Calculated properties

HISS run on FeBiO4 [Cmmm] (remark: doubtful) finished: theoretical VBM–CBM gap = 2.22 eV
SevenNet-l3i5 (machine-learned potential) run on TiAg3 [I4/mmm] (remark: doubtful: it relaxed to a cell whose proportions differ from the given one's by over 8%) finished: maximum phonon frequency at Γ (simulation cell) = 199.3 cm^-1